## Pb2ZrO2Se2 (I4/mmm), uniaxially strained by +3% along [110]
PET-OMAD-S (machine-learned potential) results
cell volume per atom: 20.3 Å³ per atom